Within GGA-PBEsol, carbon diselenide in P42/mnm (at 2 GPa, initial structure P41212) (remark: doubtful: it includes the strain energy of another functional's geometry) is found to have a H − H(P42/mnm) of -2.20 meV atom⁻¹.